NiAg2Al5(11-20) surface (R3m), 5.7 Å thick film; HSE12 (remark: doubtful: the cells may differ in a second way, such as a distortion that only some of them made, so their differences needn't come from the stated change); density of states within about 0.2 eV of the Fermi level 0.253 states/eV per atom